Calculated properties

Crystal & Space group & Theory & E$_{form}$ [eV/atom] \\
\hline
ReFe$_{4}$ intermetallic & I4/mmm & PET-OMat-S (machine-learned potential) & 0.02 \\